PET-OMAD-S (machine-learned potential) run on cubic ordered Si0.125Ge0.875 [P-43m], biaxially strained by +1.6% in the (111) plane, cell otherwise fixed finished: elastic strain energy = 5.807 meV/atom, avg. in-plane stress (+ = tension) = 2.486 GPa
GFN1-xTB (tight binding) run on 2H-WSe2 [P63/mmc], -1.6% biaxial strain in the (0001) plane finished: elastic strain energy = 6.258 meV/atom, avg. in-plane stress (+ = tension) = -3.409 GPa
r2SCAN meta-GGA run on orthorhombic Cu3AsS4 [Pmn2_1], -0.8% biaxial strain parallel to (001) finished: elastic strain energy = 1.490 meV/atom, avg. in-plane stress (+ = tension) = -1.393 GPa
SevenNet-0 (machine-learned potential) run on monoclinic lanthanum copper indium oxide (LaCu2InO4) [C2/m], -1% biaxial strain parallel to (001) finished: elastic strain energy = 1.252 meV/atom, avg. in-plane stress (+ = tension) = -1.229 GPa
SevenNet-l3i5 (machine-learned potential) run on monoclinic indium aluminum nitride (InAl2N3) [Cc], -2.25% biaxial strain parallel to (001) finished: elastic strain energy = 14.01 meV/atom, avg. in-plane stress (+ = tension) = -8.480 GPa
PET-OMat-S (machine-learned potential) run on InGaZnO4 [R3m], +0.75% uniaxial strain along [1-100] finished: elastic strain energy = 0.310 meV/atom, longitudinal stress in uniaxial tension (+) or compression (−) = 1.107 GPa
MACE-MPA-0 (machine-learned potential) run on monoclinic hafnium titanium niobium nitride (Hf2Ti2NbN5) [Cm], uniaxially strained by +2% along [001], zero transverse strain finished: elastic strain energy = 5.345 meV/atom, longitudinal stress in uniaxial tension (+) or compression (−) = 7.603 GPa
PET-OMat-S (machine-learned potential) run on orthorhombic ordered TaAs0.5P0.5 [Imm2], biaxially strained by -3% in the (001) plane, cell otherwise fixed finished: elastic strain energy = 48.18 meV/atom, avg. in-plane stress (+ = tension) = -16.52 GPa
r2SCAN meta-GGA run on tetragonal ordered W0.75Mo0.25O3 [P4/mmm], strained +3.38% in shear between [100] and [001] finished: elastic strain energy = 3.552 meV/atom, τ = 2.446 GPa
DFT (PBE) run on monoclinic scandium indium aluminum nitride (ScIn4AlN6) [Cm], +1% [100] uniaxial strain finished: elastic strain energy = 0.683 meV/atom, longitudinal stress in uniaxial tension (+) or compression (−) = 1.562 GPa
MACE-MPA-0 (machine-learned potential) run on rhombohedral intermetallic Co2Ni3Cu2 [R3m], -2% biaxial strain parallel to (0001) finished: elastic strain energy = 12.48 meV/atom, avg. in-plane stress (+ = tension) = -9.427 GPa
PET-OMat-S (machine-learned potential) run on cubic BiRb3, +0.75% [111] uniaxial strain finished: elastic strain energy = 0.147 meV/atom, longitudinal stress in uniaxial tension (+) or compression (−) = 0.135 GPa